1. Hf-Ti-Sn compound Hf3TiSn8 (#89): optPBE-vdW (remark: doubtful: the cell and its end members may not have kept one structure) energy relative to the composition-weighted average of HfSn2 and TiSn2 in their I4/mcm forms 3.307 meV per atom